Computed values

* rhombohedral InGaZnO4 in R3m, +2% (0001) biaxial strain: r²SCAN strain energy 7.811 meV/atom, mean in-plane stress σ_∥ (positive = tensile) 5.167 GPa
* monoclinic Ba2LaNbO6 in C2/m, -2.4% (010) biaxial strain: SevenNet-0 (machine-learned potential) strain energy 13.03 meV/atom, mean in-plane stress σ_∥ (positive = tensile) -5.406 GPa